First-principles data

When 2H-YCuO2 (P63/mmc, hexagonal) is calculated with r2SCAN, the B0 is 128 GPa.
We ran r2SCAN on KScMo2O8 (P-3m1, trigonal) and found that its B0 is 36 GPa.
When SrMg8Ag4 (I4/mmm, tetragonal) is calculated with r2SCAN, the B0 is 50 GPa.
We ran r2SCAN on Cr2TeSe2 (Immm) and found that its B0 is 59 GPa.
We ran r2SCAN on Ca3Rh7B2 (R-3m) and found that its B0 is 144 GPa.
When Ba2Ag4Sn3Bi (P-4m2) is calculated with r2SCAN, the B0 is 53 GPa.
We ran r2SCAN on Zr2PdCu3In2 (P-4m2, tetragonal) and found that its B0 is 135 GPa.
We ran r2SCAN+rVV10 on La4AsSe3 (Cmmm, orthorhombic) and found that its B0 is 74 GPa.
We ran r2SCAN on potassium graphite (KC8) and found that its B0 is 111 GPa.
When Ca14Si19 (R-3c) is calculated with r2SCAN, the B0 is 61 GPa.
We ran r2SCAN on Cu2AuZn8 (Imm2) and found that its B0 is 109 GPa.
We ran r2SCAN on TiVIr2 (Cmcm, orthorhombic) and found that its B0 is 253 GPa.
We ran r2SCAN on CaAg2TiF8 (P2/m) and found that its B0 is 27 GPa.
When Y8GaAs3Se4 (R-3m, rhombohedral) is calculated with r2SCAN, the B0 is 76 GPa.
We ran r2SCAN on CsRb2SiF7 (P4/mbm, tetragonal) and found that its B0 is 31 GPa.
We ran r2SCAN+rVV10 on Y2Te3 (Fddd) and found that its B0 is 35 GPa.
When La4PdS7 (C2/m, monoclinic) is calculated with r2SCAN, the B0 is 67 GPa.
We ran r2SCAN on Sc4Zn3Sn (R-3m, rhombohedral) and found that its B0 is 80 GPa.
We ran r2SCAN+rVV10 on PaTa6Cl18 (R-3, rhombohedral) and found that its B0 is 20 GPa.
When Ta2Nb3C4 (C2/m, monoclinic) is calculated with r2SCAN, the B0 is 263 GPa.
When YAl3N4 (Cm, monoclinic) is calculated with r2SCAN, the B0 is 168 GPa.
We ran r2SCAN+rVV10 on C16H14IN3O2 (P1, triclinic) and found that its B0 is 13 GPa.
When LaPtCrO6 (P-31c) is calculated with r2SCAN, the B0 is 151 GPa.
When Sc2Ni3Zn (P63/mmc) is calculated with r2SCAN, the B0 is 137 GPa.